Calculated properties

rev-vdW-DF2 run on F adatom overlayer on Si-terminated TiSi₂(111) (C54 phase), surface cell area 1.36 nm² (remark: the surface itself rearranges; at best metastable in rev-vdW-DF2; lies above a mixture of thinner and denser layers in rev-vdW-DF2; may be far too high, as forms that rebuild the surface were set aside) finished: WF at 13.2 per nm² = 6.10 eV, mean net charge per adsorbate from Bader analysis, coverage 13.2 per nm² = -0.85 e
PBE0-D3(BJ)//ωB97X-D3(BJ) run on the product complex of the gas-phase reaction WF6 + HOSiH2OSiH2OH → W(OSiH2OSiH2OH)F5 + HF, singlet; second reactant: a molecular model of a pair of neighbouring silanols; surface modeled: silica (remark: not checked against measurements) finished: ΔH_298 with respect to the isolated reactants = -56.5 kJ/mol
RPBE//rev-vdW-DF2 run on reaction Mo(CH2CHCH2)Cp(CO)2* → Mo(cyclo[CCHCHCHCH])(CH2CHCH2)(CO)2* + H* on Mo(110) precovered with 1.1 (Cp) per nm², surface cell area 1.75 nm² finished: ETS relative to the gas-phase reactant = -0.95 eV, ΔETS relative to the clean surface (gas-phase reference for both) = 0.10 eV
HSE06 hybrid DFT run on F on O's site in amorphous In-Zn oxide (In:Zn = 2:1), mean over 3 sites with 3 In + 1 Zn around the replaced O (remark: a learned potential made the glass; not checked against measurements; the sites that gave a value needn't be typical) finished: energy of the oxygen vacancy filling reaction with half a molecule of F₂ (defect charge 0 unfilled and +1 filled, Fermi level at the conduction band minimum, negative if favoured) = -5.26 eV
RPBE run on CsCl-type RuAl Σ3 (111)[1-10] symmetric tilt boundary with Cu replacing Ru, solute coverage 1.62 atoms/nm² (remark: not checked against measurements; the solute's site lies off the boundary plane) finished: segregation energy at the most favorable site relative to the corresponding bulk RuAl site, negative if segregating = 0.11 eV
HSE06-D3(BJ)//r2SCAN+rVV10 run on Si(111):H (1 H per top Si), etch step (*Si)GeHCl2 → *SiH + GeCl2(g) (GeCl2 leaving), 1.15 nm² surface cell (remark: r2SCAN+rVV10 missed its lab check on desorption) finished: ΔE_rxn (to separated products) = 1.17 eV, desorption energy of the gas-phase product = 0.58 eV
transition-state theory on ωB97M-V//r2SCAN+rVV10 run on GaN(0001) with three OH and one H₂O per four surface Ga atoms, butanethiol adsorbed, 1.05 nm² supercell (remark: not checked against measurements; the polar slab has an unscreened field; the slab has a lower form) finished: Arrhenius activation energy of molecular desorption at 250 °C = 0.50 eV, log10[k_des,mol (s⁻¹)] at 150 °C = 11.4, log10[k_des,mol (s⁻¹)] at 250 °C = 12.5
RPBE//rev-vdW-DF2 run on AlH2(N(CH3)3) adsorbed on Al/Sc-terminated Al3Sc(111) (remark: the same calculation in rev-vdW-DF2 missed its lab check) finished: formation energy taking Al(s), CH₄(g), NH₃(g) and H₂(g) as the reference states = 2.54 eV
r2SCAN+rVV10 run on OSG network (SiCOH) of composition Si₃₂C₁₆O₄₈H₃₂ whose bridging units are 25% CH₂, one NO molecule, site of lowest insertion energy in one supercell, nearest atom of the unperturbed glass 2.94 Å from its center, tightest contact N–H 2.64 Å, thermal motion neglected (remark: the glass is a bond-switching model; the search can miss sites where the gas takes an electron or reacts) finished: highest harmonic eigenfrequency of the guest with the glass immobilised = 1970 cm-1, 2nd highest harmonic frequency from the guest-only partial Hessian = 130 cm-1, 3rd highest guest harmonic frequency in the frozen-host approximation = 70 cm-1, 4th highest harmonic vibrational wavenumber of the guest in the rigid glass = 60 cm-1, 5th highest harmonic vibrational wavenumber of the guest in the rigid glass = 50 cm-1, 6th highest harmonic vibrational wavenumber of the guest in the rigid glass = 40 cm-1
HSE06 (partly with r2SCAN force constants) + T-matrix and Boltzmann transport run on zincblende GeSi, Zn_{Ge} center, ordered approximant, net defect charge -2 e, e-ph scattering omitted (remark: the same calculation in r2SCAN missed its lab check on dopants that give free carriers; the real, disordered material conducts heat much less well) finished: 300 K lattice thermal conductivity at a defect density of 1E17 cm-3 = 133 W m⁻¹ K⁻¹, phonon thermal conductivity at 300 K and a defect density of 1 × 10¹⁸ cm⁻³ = 132 W m⁻¹ K⁻¹, lattice thermal conductivity (LTC) with 1 × 10^19 defects/cm^3 at T = 300 K = 123 W m⁻¹ K⁻¹, lattice thermal conductivity at 300 K for a defect concentration of 1 × 10²⁰ cm⁻³ = 86.0 W m⁻¹ K⁻¹, κph (T = 300 K, n_def = 1 × 10²¹ cm⁻³) = 37.8 W m⁻¹ K⁻¹
r2SCAN meta-GGA run on amorphous In-Ga-Zn oxide (In:Ga:Zn = 2:3:1), Ga atom (bonded to 5 O at 1.85 to 2.02 Å), defect-free, quenched sample 2 (remark: such values missed their lab check; a learned potential made the glass; the sign means little, as η is near 1) finished: ⁷¹Ga quadrupolar coupling constant C_Q = -17.5 MHz, asymmetry parameter η of the electric field gradient tensor = 0.90
DFT (PBEsol) run on SiO₂(101)-supported Cu_6 (α-cristobalite phase, 2.4 –OSiMe3 and 2.4 –OH per nm² of surface), lowest-energy isomer identified, without surface reaction (remark: the same calculation in r2SCAN+rVV10 missed its lab check; an atom lies within the surface; may include a change of the surface itself; includes the cost of raising sunken adatoms to the surface) finished: Eb = [n E_adatom/slab − E_cluster/slab − (n − 1) E_slab]/n = 1.84 eV, energy cost of splitting off one atom as an isolated adatom = 2.59 eV
DFT-LDA run on t-phase ZrO₂ (P42/nmc) with 6.25% Sc (cation-site basis) and 1.56% compensating O vacancies (O-site basis), Zr₃₀Sc₂O₆₃ SQS supercell, one configuration, matched to the polar phase's (111) plane at +2% biaxial strain, own lowest-energy orientation (remark: not checked against measurements; the tetragonal cell is distorted, and is tetragonal only on average) finished: min(apc, bpc, cpc) = 5.059 Å, length of the middle pseudocubic axis = 5.077 Å, long-axis lattice parameter of the pseudocubic cell = 5.159 Å
optB88-vdW//r2SCAN+rVV10 run on a-HfO₂ with an OH site density of 6.7 sites/nm², reaction [C4H9N]H* + Hf(NMe2)4 → [C4H9N]Hf(NMe2)3* + HNMe2 (Hf(NMe2)4 = tetrakis(dimethylamido)hafnium) at a full inhibitor layer of butylamine (bound by BuNH2 + OH* → C4H10N* + H2O; 4.2 per nm²), 1.19 nm² supercell (remark: not checked against measurements; one patch of a glass that a learned potential made) finished: ΔETS (vs. separated reactants) = 1.33 eV, reaction barrier from the adsorbed state = 2.36 eV, reaction energy from the separated reactants to the adsorbed products = 0.40 eV, ΔE, separated reactants → separated products = 0.20 eV
HISS run on an O vacancy with added NH near the interface of amorphous SiO2 on amorphous InGaZnO4, 0.8 Å into the amorphous InGaZnO4 from interface 1 (remark: one site in one model; shallow levels aren't counted; includes a wider rearrangement of the stack) finished: stable charge state at the VBM of amorphous InGaZnO₄ = 2 e, defect charge state with the Fermi level at the conduction band edge of amorphous InGaZnO₄ = 0.00 e
PBE0-D3(BJ)//ωB97X-D3(BJ) run on gaseous CF3CH2I, name: 1,1,1-trifluoro-2-iodoethane (remark: not checked against measurements) finished: adiabatic EA = 1.17 eV, VDE of the anion = 2.82 eV
r2SCAN+rVV10 run on Sc/V co-substituted Pca2₁ ZrO₂ (Sc on 9.38% of cation sites, V on 9.38% of cation sites), 0 GPa, Zr₂₆Sc₃V₃O₆₄ quasirandom supercell, single configuration finished: density = 5.676 g/cm^3, effective polar-mode frequency = 265 cm-1
RPBE on r2SCAN+rVV10 geometries run on (001)-oriented polar orthorhombic Hf₀.₅Zr₀.₅O₂ (space group Pca2_1) between short-circuited (111)-oriented platinum electrodes, 8-cation-plane slab with ordered cations, fcc Pt epitaxially strained to the slab, atomically abrupt contacts, no domain walls, zero of polarization at cubic fluorite (remark: the same calculation in HSE06 missed its lab check; the electrode is strained by up to 5.7%; an electrode reconstructed) finished: electron injection barrier at the electrode from which the polarization points away = 2.51 eV, electron barrier height for polarization directed toward the interface = 2.64 eV, depth of the valence-band maximum below the electrode Fermi level (P away from the interface) = 1.63 eV, depth of the valence-band maximum below the electrode Fermi level (P toward the interface) = 1.50 eV
r2SCAN+rVV10 run on Hf(NMe2)4 adsorbed on bare TiN(100), undissociated, 0.86 molecules/nm² finished: surface distortion energy = 0.59 eV, deformation energy of the adsorbate = 1.92 eV, interaction energy between the deformed adsorbate and the deformed surface = -5.50 eV, Ec^nl contribution to E_ads = -1.27 eV
DFT (PBEsol) run on Cu [Fm-3m], Si on Cu's site at the 1/2⟨110⟩ edge dislocation, Burgers vector 1/2⟨110⟩, line along ⟨112⟩, glide plane (111), one defect per 8.7 Å of line finished: Si nearest-neighbour distance in bulk = 2.51 Å, Löwdin charge of Si in the bulk = -1.04 e
ωB97M-V//ωB97X-D3(BJ) run on gaseous WH3⁺, quintet, rearranged, cation of: tungsten trihydride (remark: the singlet is spin-contaminated, so the true gap may differ much; a ground state's spin is unsure) finished: relative electronic energy of the singlet (quintet = 0) = 0.43 eV
B2GP-PLYP-D3(BJ)//ωB97X-D3(BJ) run on gas-phase dissociative ionization e⁻ + Mo(NtBu)2Cl → Mo(NtBu)Cl + NtBu⁺ (rearranged) + 2 e⁻ (remark: not checked against measurements; spin-contaminated) finished: 0 K thermochemical limit for the reaction = 10.88 eV
r2SCAN + transition-state theory with r2SCAN vibrations run on Pt2Al3 [P-3m1], stoichiometric crystal (remark: this method missed its lab check on diffusion in compounds; a lower path may exist) finished: activation energy for net-transport (non-tracer) diffusion of whole formula units along the c axis at 300 °C = 4.72 eV, common logarithm of the c-axis net-transport diffusivity (not the tracer value) of whole formula units in cm²/s at 100 °C = -62.8, common logarithm of the c-axis net-transport diffusivity (not the tracer value) of whole formula units in cm²/s at 300 °C = -40.6, common logarithm of the c-axis net-transport diffusivity (not the tracer value) of whole formula units in cm²/s at 400 °C = -34.4, c-axis Arrhenius prefactor of the net-transport diffusivity of formula units, non-tracer = 8 cm²/s, ΔV* of the net-transport diffusivity of whole formula units (not tracer), along c = 0.92 atomic volumes
LAK on r2SCAN geometries run on amorphous Ga-Zn oxide (Ga:Zn = 1:1), O atom (bonded to 4 Zn; 2.77 Å from the defect) at interstitial H (charge +1; as a hydroxyl; nearest metals Ga at 2.3 Å, Zn at 2.3 Å, Ga at 2.4 Å, Ga at 2.6 Å and Zn at 2.8 Å) (remark: such values missed their lab check; a learned potential made the glass) finished: C_Q(¹⁷O) = -2.75 MHz